Simulation summary

MgCdHg3ZnTe6 in P1, #1; r²SCAN (remark: doubtful: it includes the strain energy of another functional's geometry); energy of mixing from Cd2Hg3ZnTe6 and Mg2Hg3ZnTe6 in the Cm structure: 0.438 meV/atom